First-principles data

[WC] Fe2O (space group P-3m1, no. 164): magnetization M = 2.18 μB/atom
[rev-vdW-DF2] WRe2S6 (space group P-6m2, no. 187): enthalpy of formation = -0.57 eV atom⁻¹
[PET-MAD-S 1.6 (machine-learned potential)] ordered Sn0.375Ge0.625Se (space group Cm, no. 8) (remark: doubtful: it relaxed to a cell whose proportions differ from the given one's by over 8%; without LO-TO splitting): highest phonon wavenumber at q = 0 (without LO–TO splitting) = 205 1/cm
[PET-OMat-S (machine-learned potential)] YRu4Si6 (space group I-42m, no. 121): average volume per atom = 16.3 Å^3/atom
[r²SCAN] BTe3O3F15 (space group P6_3/m, no. 176): calculated band gap Eg = 5.28 eV
[optB88-vdW] B2 IrAl (space group Pm-3m, no. 221), +1.5% biaxial strain in the (111) plane (remark: doubtful): N(E) within ~0.2 eV of EF = 0.416 states/eV per atom, average Fermi velocity = 3.587 10⁵ m/s
[r²SCAN] SrMnCl4 (space group P2/m, no. 10), on the lattice of CaMnCl4: maximum spin magnetic moment on a single atom = 4.525 Bohr magnetons
[r²SCAN] VP4 (space group C2/c), +1.5% biaxial strain in the (100) plane: calculated band gap Eg = 0.00 eV
[rev-vdW-DF2] Nb5Te2 (space group I4/mmm): enthalpy of formation = -0.23 eV atom⁻¹
[v2-sregTM] YGeSi (space group Cmcm, no. 63): N(E) within ~0.2 eV of EF = 0.416 states/eV per atom
[DD-RSH-CAM] Ca2ScTaO6 (space group Fm-3m, no. 225), on the lattice of Ca2ScBiO6: calculated minimum vertical band gap = 5.772 eV
[GGA-PBEsol] L10 AuCu, +1.6% uniaxial strain along [110], other dimensions held: N(E) within ~0.2 eV of EF = 0.301 states/eV per atom, strain energy = 2.385 meV per atom, uniaxial stress (tension positive) = 3.264 GPa